WC predicts that layered LiMoO2 (R-3m, rhombohedral) has a DOS within ~0.2 eV of E_F of 0.242 states/eV per atom and a mean carrier speed at the Fermi energy of 6.623 10⁵ m/s.

DFT-LDA predicts that monoclinic NbPtS4 (C2/m, monoclinic) (under an applied pressure of 0.5 GPa) has a DOS within ~0.2 eV of E_F of 0.615 states/eV per atom.